Computed values

Calculations on a neutral Br atom interacting with a neutral Sn atom in vacuum (lowest-lying state found, central collision (b = 0), energy in the centre-of-mass frame) with scalar-relativistic r²SCAN (remark: not checked against measurements) yield a classical turning point at 1000 eV of 0.672 Å and a classical turning point at 3000 eV of 0.474 Å.